DFT results

We ran PBEsol on Al$_{5}$InAs$_{6}$ in P31m and found that its ρ is 4.085 g/cm3, its mean nearest-neighbour (NN) spacing is 2.469 angstrom, its unit cell dimension a is 7.018 angstrom, its cell parameter along the c axis is 6.663 angstrom, its average distance d$_{avg}$ from In to the 4 nearest atoms is 2.622 angstrom and its average distance d$_{avg}$ from Al to the 4 nearest atoms is 2.462 angstrom.
We ran PBE on the (110) Pb$_{2}$MgSeTe$_{2}$ surface in I4mm (9.4 Å film) and found that its electron affinity is 3.8 eV.